Computed values

When the gas-phase reaction Be(NEtMe)2 → Be(NHMe)(NEtMe) + C2H4 is calculated with transition-state theory on PBE0-D3(BJ) (remark: not checked against measurements), the log10 of the high-pressure rate constant in s⁻¹ (200 °C) is -18.4, the log10 of the high-pressure rate constant in s⁻¹ (300 °C) is -12.8 and the log10 of the high-pressure rate constant in s⁻¹ (400 °C) is -8.8. When an O atom (bonded to 1 In and 2 Ga; 2.70 Å from the defect) at an O vacancy (charge 0; the missing O was bonded to 2 In and 1 Ga; nearest metals Ga at 1.8 Å, In at 1.8 Å, In at 2.7 Å, Ga at 2.9 Å and Zn at 3.3 Å) in underdense amorphous InGaZnO₄ of density 5.53 g/cm³ is calculated with r2SCAN meta-GGA (remark: not checked against measurements; a learned potential made the glass; with the core hole its sign may differ), the initial-state O 1s binding-energy shift (relative to its element's mean in the defect-free film) is 0.01 eV and the initial-state O 1s binding-energy shift (relative to the same atom without the defect) is 0.35 eV. When bis(ethylcyclopentadienyl)ruthenium adsorbed on a full inhibitor layer of butanal (bound by butanal → C4H7O* + ½ H2; 5.6 per nm²) on clean (100)-oriented TiN surface (1.78 nm² cell) is calculated with transition-state theory on optB88-vdW//r2SCAN+rVV10 (remark: not checked against measurements; with estimated vibrations), the Arrhenius activation energy of molecular desorption (250 °C) is 0.95 eV, the log10 of the rate constant of molecular desorption in s⁻¹ (150 °C) is 6.9, the log10 of the rate constant of molecular desorption in s⁻¹ (250 °C) is 9.1 and the log10 of the rate constant of molecular desorption in s⁻¹ (350 °C) is 10.6. When the gas-phase ion-pair formation e⁻ + GaCl3(NCMe) → GaCl2(NCMe)⁺ + Cl⁻ + e⁻ (NCMe: acetonitrile) is calculated with PBE0-D3(BJ)//ωB97X-D3(BJ) (remark: not checked against measurements), the thermochemical threshold energy at 0 K is 7.16 eV. When the reaction of H₃PO₄ with GaCl₂(H₂O)–NH₂ (model compound for GaN) that cleaves the Ga–N linkage in aqueous solution (3 further explicit waters, etchant at 1 mol/L, a path on which the metal first binds the new group) is calculated with LC-ωPBE-D3(BJ)/SMD//B3LYP-D4 (remark: this method missed its lab check; in ωB97M-V/SMD it lies below a neighboring minimum, so is no barrier from that side; includes the metal's uptake of water; the metal may hold too few waters), the Gibbs energy of the first transition state relative to the separated reactants (Ga-O forms, 25 °C) is 22.2 kJ/mol. We ran r2SCAN+rVV10 on the band of the bend of OH bonded to Si (2 modes per cell) at the reacting site before the step O-H* + MoO2Cl2 → O-MoO2Cl* + HCl on Si(100)-(2×1), with one OH and one H on each dimer, and every OH on the same side of the row (1.2 nm² cell) (remark: not checked against measurements; this method's intensities are noisy on Si and Ge, and weak ones by twofold or more) and found that its infrared intensity (per cell, field normal to the surface) is 73 km/mol. We ran ωB97X-D3(BJ) on gaseous LiCp (name: (cyclopentadienyl)lithium) and found that its Hirshfeld charge on the Li atom is 0.48 e and its Hirshfeld charge on the cyclopentadienyl ligand is -0.47 e. We ran r2SCAN-D4//ωB97X-D3(BJ) on gaseous Fe(acac) (name: (acetylacetonato)iron) (remark: not checked against measurements) and found that its anion vertical detachment energy is 0.96 eV. We ran r2SCAN+rVV10 on rescaled rev-vdW-DF2 geometries on outward diffusion of N at the Si-terminated MnP-type RhSi(011) surface (axes b < a < c, 1.3 N atoms/nm², from its most stable site 2.15 to 4.3 Å deep to that up to 2.15 Å deep) (remark: not checked against measurements; a whole plane shifted sideways, so it may depend on the slab's size) and found that its overall barrier (without zero-point energy) is 1.25 eV. We ran PBEsol ΔSCF on r2SCAN+rVV10 geometries on a C atom (in C2H2F3O2; bonded to 3 F and C) of reacted CF3COOH (turned into C2H2F3O2 (with H from the slab, on Ru)) on Ru(0001) surface with a monolayer of hydrogen adsorbed at fcc hollow sites (coverage 0.99 per nm²) (remark: its lab check passed, but had no case like this; other products may be lower) and found that its core-level C 1s binding energy (from the Fermi level, calibrated to one measured line) is 291.77 eV. When (La_Hf, V_O) defect pair at the 180° domain wall parallel to (010) in the polar orthorhombic Pca2₁ phase of HfO₂ (with the tetragonal pattern reversed and the polar layers in register, which is locally Pbca, charge +1, defect at (0, 0, 0) and (0.25, -0.25, 0.25) of the non-polar parent's cell, 3-fold O site, one defect per 53 Å² of wall, wall moving with oxygen crossing the cation plane) is calculated with HSE06 on r2SCAN+rVV10 geometries (remark: not checked against measurements), the barrier for the same area of wall without the defect is 0.930 eV. When CH₃CH(CH₃)CH₃ formation on Al/Rh-terminated RhAl(110) via Al(CH₃CH(CH₂)CH₃) + H → Al + CH₃CH(CH₃)CH₃ (all species adsorbed) is calculated with r2SCAN+rVV10//rev-vdW-DF2 (remark: the same calculation in rev-vdW-DF2 missed its lab check), the activation barrier from the separately adsorbed reactants is 1.79 eV.